Formula; Symmetry; Method; Result
SnZn3Rh4; P4/mmm; r²SCAN; "ω_p 5.57 eV; root-mean-square Fermi velocity 7.43 ×10⁵ m/s; figure of merit ρ_0λ 12.7 ×10⁻¹⁶ Ω m²; lowest Drude plasma frequency 5.26 eV; largest principal value of ω_p 5.71 eV; figure of merit ρλ along the optimal transport axis 12.3 ×10⁻¹⁶ Ω m²"
MgZr3; Pmmn; r²SCAN; "ω_p 2.19 eV; root-mean-square Fermi velocity 2.27 ×10⁵ m/s; figure of merit ρ_0λ 25.2 ×10⁻¹⁶ Ω m²; lowest Drude plasma frequency 2.05 eV; largest principal value of ω_p 2.42 eV; figure of merit ρλ along the optimal transport axis 21.9 ×10⁻¹⁶ Ω m²"
SnAl4Zn3Sr2; P-4m2; r²SCAN; "ω_p 4.43 eV; root-mean-square Fermi velocity 7.66 ×10⁵ m/s; figure of merit ρ_0λ 21.1 ×10⁻¹⁶ Ω m²; lowest Drude plasma frequency 2.09 eV; largest principal value of ω_p 5.22 eV; figure of merit ρλ along the optimal transport axis 15.8 ×10⁻¹⁶ Ω m²"
La2Pd4AuAl3; P-4m2; r²SCAN; "ω_p 4.44 eV; root-mean-square Fermi velocity 5.33 ×10⁵ m/s; figure of merit ρ_0λ 14.0 ×10⁻¹⁶ Ω m²; lowest Drude plasma frequency 3.02 eV; largest principal value of ω_p 5.00 eV; figure of merit ρλ along the optimal transport axis 10.9 ×10⁻¹⁶ Ω m²"
Bi4ZnPd15; P4/mmm; r²SCAN; "ω_p 2.81 eV; root-mean-square Fermi velocity 3.41 ×10⁵ m/s; figure of merit ρ_0λ 23.9 ×10⁻¹⁶ Ω m²; lowest Drude plasma frequency 2.16 eV; largest principal value of ω_p 3.08 eV; figure of merit ρλ along the optimal transport axis 20.1 ×10⁻¹⁶ Ω m²"
RuMnTaTi; F-43m; r²SCAN; "ω_p 3.84 eV; root-mean-square Fermi velocity 5.62 ×10⁵ m/s; figure of merit ρ_0λ 20.0 ×10⁻¹⁶ Ω m²"
AlGaSrBa; Amm2; r²SCAN; "ω_p 2.55 eV; root-mean-square Fermi velocity 2.95 ×10⁵ m/s; figure of merit ρ_0λ 24.0 ×10⁻¹⁶ Ω m²; lowest Drude plasma frequency 1.68 eV; largest principal value of ω_p 3.10 eV; figure of merit ρλ along the optimal transport axis 16.3 ×10⁻¹⁶ Ω m²"
Zr2P3S; P4mm; r²SCAN; "ω_p 4.93 eV; root-mean-square Fermi velocity 9.29 ×10⁵ m/s; figure of merit ρ_0λ 20.3 ×10⁻¹⁶ Ω m²; lowest Drude plasma frequency 1.12 eV; largest principal value of ω_p 5.99 eV; figure of merit ρλ along the optimal transport axis 13.9 ×10⁻¹⁶ Ω m²"